* Mg–Te pair (neutral atoms, isolated), head-on impact, CM-frame energies, lowest electronic state obtained: scalar-relativistic PBE0 (remark: not checked against measurements) classical turning point at 1 eV 1.943 Å, classical turning point at 3 eV 1.826 Å, classical turning point at 10 eV 1.599 Å, classical turning point at 30 eV 1.317 Å, classical turning point at 100 eV 1.013 Å, classical turning point at 300 eV 0.777 Å
* Zn–Xe pair (neutral atoms, isolated), head-on impact, CM-frame energies, lowest electronic state obtained: scalar-relativistic PBE0 (remark: not checked against measurements) classical turning point at 1 eV 2.578 Å, classical turning point at 3 eV 2.170 Å, classical turning point at 10 eV 1.767 Å, classical turning point at 30 eV 1.445 Å, classical turning point at 100 eV 1.131 Å, classical turning point at 300 eV 0.889 Å